Q: What does r2SCAN+rVV10 give for KAlTe2 in I4/mcm?
A: The crystallographic density Dx is 4.21 g/cm^3 and the cohesive energy is 3.37 eV/atom.

Task: estimate the HSE result for LiZnP in F-43m.
Answer: net magnetic moment μ 0.0 μB per atom

Task: estimate the HSE result for Bi3Ga5O12 in Ia-3d.
Answer: calculated E_gap 4.4 eV

Q: What does r2SCAN+rVV10 give for the PbSnTeSe (10-17) surface in R3m?
A: The E_surf is 0.4 J m⁻².

Q: What does r2SCAN+U give for Sr16V7WO32 in P4/mmm (remark: the magnetic order is undecided)?
A: The net magnetic moment μ is 0.0 μB per atom.

Task: estimate the r²SCAN result for Hf2ZrIrN in Cmcm.
Answer: formation energy from the elements -1.3 eV/atom

Task: estimate the r²SCAN result for the SrCa5O6 (10-14) surface in P-3m1.
Answer: E_surf 0.7 J m⁻²

Q: What does r²SCAN give for Cd16MnSi15N32 in P1?
A: The crystallographic density Dx is 5.92 g/cm^3, the energy relative to competing phases is 46 meV atom⁻¹ and the cohesive energy is 4.48 eV/atom.

Q: What does r2SCAN+U give for TlNi8B15O32 in P1?
A: The maximum magnetic moment on an individual atom is 1.73 μ_B, the μ0M is 0.00 T and the lowest energy among non-FM spin configurations, referenced to FM is -5.8 meV per magnetic atom.

Task: estimate the r2SCAN+rVV10 result for the (101) surface of Cd2SnSe4 in I-4 (remark: may be polar).
Answer: E_surf 0.7 J m⁻²

Task: estimate the r2SCAN+D4 result for Hg2SiO4 in Pbcn.
Answer: modulus of rigidity (G) 17 GPa and Young's modulus of elasticity 43 GPa

Task: estimate the r²SCAN result for ZnSnSbP in I2_12_12_1.
Answer: net magnetic moment μ 0.0 μB per atom

Q: What does r²SCAN give for B33 ZrNi in Cmcm?
A: The crystallographic density Dx is 7.53 g/cm^3, the energy relative to competing phases is -69 meV atom⁻¹, the cohesive energy is 5.61 eV/atom and the total DOS at the Fermi energy is 0.49 per eV per atom.
In the lab, it shows a cohesive energy of 5.88 eV per atom (B33 (CrB type)).

Task: estimate the r²SCAN result for CdSiAsP in I2_12_12_1.
Answer: net magnetic moment μ 0.0 μB per atom

Task: estimate the r²SCAN result for Sc3Mo2Ge3 in P6_3/mcm.
Answer: bulk modulus B0 137 GPa

Q: What does r²SCAN give for the (111) surface of Magnéli phase Ti6O11 in P-1 (slab: large)?
A: The energy of adsorption of CO (r²SCAN meta-GGA) is -0.696 eV.

Task: estimate the r²SCAN result for GaZr4N3 in P6_3/mmc.
Answer: bulk modulus B0 194 GPa

Task: estimate the DD-r2SCANH with spin-orbit coupling result for molybdenite (moly disulfide) in P6_3/mmc.
Answer: DD-r2SCANH minimum direct gap minus fundamental gap 0.63 eV

Q: What does HSE06, as a correction to r2SCAN+rVV10 give for the (10-2) surface of Y2IrO6 in P21/c?
A: The HSE06 ionization potential is 7.47 eV and the HSE06 electron affinity of the most stable surface is 5.67 eV.

Task: estimate the r²SCAN result for NdMn4Al8 in I4/mmm.
Answer: mean E_vac for a set of vacancies 1.75 eV

Q: What does r²SCAN give for the Rh2Ge3 (10-10) surface in P6_3/mmc?
A: The vacuum work function is 4.6 eV.

Q: What does r²SCAN give for Sc8Ti9TaB36 in R-3m?
A: The crystallographic density Dx is 4.57 g/cm^3, the energy relative to competing phases is 2 meV atom⁻¹, the cohesive energy is 6.67 eV/atom and the total DOS at the Fermi energy is 0.21 per eV per atom.

Task: estimate the r2SCAN+rVV10 result for the (100) surface of rock-salt LaSb in Fm-3m.
Answer: vacuum work function 3.9 eV

Q: What does r2SCAN+rVV10 give for KCuHfTe3 in Cmcm?
A: The crystallographic density Dx is 6.43 g/cm^3, the energy relative to competing phases is 5 meV atom⁻¹ and the cohesive energy is 4.11 eV/atom.